Simulation summary

We ran LDA on GeMnSr (Amm2) and found that its twist of the spin spiral, by the generalised Bloch theorem is 0 ° per nm.